Within r2SCAN+rVV10, the reaction SiMe3(NHSiMe3) → hmds* + H* (by N-H scission, with the H going to the surface's N; SiMe3(NHSiMe3) = hexamethyldisilazane) on bare TiN(100) (1.16 nm² cell) is found to have a length of the new H-N bond in the product of 1.04 angstrom.
Within r2SCAN+rVV10, the reaction HCOOH → O2CH* + H* (by O-H scission, opening one of the surface's Si-N bonds) on amorphous Si3N4 surface with 4.3 NH2 nm⁻² and 4.3 NH nm⁻² (1.16 nm² cell) (remark: its edge-sharing tetrahedra may be unusually reactive; one patch of a glass that a learned potential made; the slab has a lower form) is found to have a length of the new H-N bond in the product of 1.02 angstrom and a length of the new O-Si bond in the product of 1.71 angstrom.